DFT results

1. monoclinic HfO2 (P21/c), La on Hf's site next to Sn on Hf's site, charge 0, spin 1/2, about C1 symmetry, nucleus: Sn with 6 O at 2.00 to 2.13 Å, part of the defect, 2.79 Å from the atom with the most spin: DFT-HSE06 (remark: the isotropic part lacks core polarization) smallest-magnitude principal value of the ¹¹⁹Sn hyperfine tensor 71.3 MHz, A(¹¹⁹Sn) principal value (middle in magnitude) 73.5 MHz, largest-magnitude principal value of the ¹¹⁹Sn hyperfine tensor 84.5 MHz